First-principles data

1. a bilayer of GaSe-type In2SeTe (Te-In-In-Se from the bottom) on GaSe-type In2SeTe (Se-In-In-Te from the bottom) sliding from AbbA BccB to AbbA CaaC stacking, sites lettered from the bottom, anions in capitals: HSE06-D3(BJ) on r²SCAN+rVV10 geometries (remark: not checked against measurements) change in electrostatic potential difference across the slab (vacuum above minus vacuum below) 56.5 mV, switchable 2D polarization (half the absolute change in out-of-plane dipole moment per unit area) 0.250 pC/m
2. antiparallel bilayer of H-WTe2 on PtS2 sliding from AbC AcA to AbC BaB stacking, stacking written from the bottom layer up, anion sites capitalized, lattice mismatch fully accommodated by strain: HSE06-D3(BJ) on r²SCAN+rVV10 geometries (remark: not checked against measurements) change in electrostatic potential difference across the slab (vacuum above minus vacuum below) -180.7 mV, switchable 2D polarization (half the absolute change in out-of-plane dipole moment per unit area) 0.800 pC/m
3. antiparallel-stacked CaI2 bilayer (interlayer sliding, AbC AcB → AbC BaC), stacking order: bottom → top, anions: uppercase: HSE06-D3(BJ) on r²SCAN+rVV10 geometries (remark: not checked against measurements) change in electrostatic potential difference across the slab (vacuum above minus vacuum below) 17.7 mV, switchable 2D polarization (half the absolute change in out-of-plane dipole moment per unit area) 0.078 pC/m